DFT results

When Ru(dmpd)2 adsorbed on Ru(0001) precovered with 7.5 NH per nm² (1.59 nm² cell, dmpd: 2,4-dimethylpentadienyl) is calculated with rev-vdW-DF2 (remark: this method missed its lab check on clean surfaces; the layer has a lower arrangement that the search missed; it binds differently on the clean surface), the coverage-induced change in adsorption energy from the clean surface (positive if weaker) is 1.19 eV.
When SiHI₂* on Co/Si-terminated CoSi(100) bearing 3.2 pre-adsorbed N,N′-dimethylacetamidinate (Me-amd) ligands per nm² (1.56 nm² cell, Me-amd: N,N'-dimethylacetamidinate) is calculated with optB88-vdW//rev-vdW-DF2 (remark: the same calculation in rev-vdW-DF2 missed its lab check on clean surfaces; the layer has a lower arrangement that the search missed; the clean surface's cell may differ in width), the coverage-induced change in adsorption energy from the clean surface (positive if weaker) is 1.07 eV.
We ran RPBE//rev-vdW-DF2 on HCOOH on Rh(211) in the presence of preadsorbed Cp (1.7 × 10¹⁴ cm⁻²) (A = 1.78 nm²) (remark: the same calculation in rev-vdW-DF2 missed its lab check on clean surfaces; the search may have missed a lower arrangement of the layer; the clean surface's cell may differ in width) and found that its coverage-induced change in adsorption energy from the clean surface (positive if weaker) is 0.21 eV.
We ran r2SCAN+rVV10//rev-vdW-DF2 on N₂O/Ir(111) precovered with hfac at a density of 1.9 nm⁻² (1.61 nm² cell, hfac: hexafluoroacetylacetonate) (remark: the same calculation in rev-vdW-DF2 missed its lab check on clean surfaces; the clean surface's cell may differ in width) and found that its coverage-induced change in adsorption energy from the clean surface (positive if weaker) is 0.01 eV.